K2NaLiCu4Se4 in C2/m / DFT-PBEsol (remark: doubtful: the cell and its end members may not have kept one structure) / energy of mixing ΔE_mix (reference states: KNaCu2Se2 and KLiCu2Se2, both in space group P-3m1) 15.67 meV atom⁻¹